Computed values

With AK13, we obtain for YGaH$_{6}$ (space group Fm$\bar{3}$m) a mean electron mass of 0.56 electron masses.
With DFT (PBEsol), we obtain for PdCu$_{2}$Ag (space group P4/mmm) a density of 10.52 g/cm³, a mean distance to the nearest neighbour of 2.627 Å, a lattice constant a of 3.933 Å, a lattice constant c of 3.483 Å and a mean distance from the Pd site to its 12 nearest neighbours of 2.678 Å.
Calculations on KMg$_{4}$Bi$_{3}$ (space group R$\bar{3}$m) with r2SCAN meta-GGA yield a hole mass (harmonic mean over directions) of 0.156 m_e.
Calculations on HfSnSe$_{2}$Te$_{2}$ (space group P3m1) (P = 1.5 GPa) with r2SCAN+rVV10 yield a density of states within about 0.2 eV of the Fermi level of 0.153 states/eV per atom.
Calculations on FePd$_{7}$ (space group Fm$\bar{3}$m) ((110)-plane biaxial strain: +0.75%) with HSE06 hybrid DFT yield a density of states within about 0.2 eV of the Fermi level of 0.466 states/eV per atom, a spin polarisation near the Fermi level of -63.00 % and a largest spin moment on one atom of 3.828 μB.
With r2SCAN meta-GGA, we obtain for La$_{6}$InGe$_{2}$ (space group P$\bar{6}$2m) (in the La$_{6}$InSn$_{2}$ lattice) a mean distance to the nearest neighbour of 3.283 Å and a mean distance from the Ge site to its 9 nearest neighbours of 3.379 Å.
Calculations on CsBiSSe (space group R3m) ((0001)-plane biaxial strain: -1.6%) with TASK yield a mean electron mass of 0.28 electron masses.
Calculations on Ru$_{3}$Ni (space group P4/mmm) with MS-B86bl yield a volume of 13 Å³ per atom.
With DFT (PBEsol), we obtain for SrPtCuGa2 (space group P4/nmm) (+0.5% biaxial strain in the (001) plane) (remark: doubtful) a density of states within about 0.2 eV of the Fermi level of 0.507 states/eV per atom.
With HSE06+D3, we obtain for Al4TeSeS2 (space group P1) a volume of 26 Å³ per atom.
Calculations on CsKRhF$_{6}$ (space group P3m1) (sheared by +4.5% between the [0001] and [1$\bar{1}$00] axes) with r2SCAN meta-GGA yield a net moment of 0.1 μB per atom.
With B3LYP, we obtain for Mg$_{5}$HgSSe$_{5}$ (space group R3) a calculated smallest direct gap of 3.180 eV.